Computed values

non-crystalline InGaZnO4 formed by cooling at 270 kelvin per picosecond, O atom (bonded to 1 In, 1 Ga and 2 Zn; 3.72 Å from the defect) at interstitial H (charge +1; as a hydroxyl; nearest metals Zn at 2.4 Å, Zn at 2.5 Å, Zn at 2.6 Å, Ga at 2.6 Å and In at 2.6 Å) / HSE06 on r²SCAN geometries (remark: such values missed their lab check; a learned potential made the glass) / ¹⁷O quadrupole coupling C_Q (eQV_zz/h): 2.97 MHz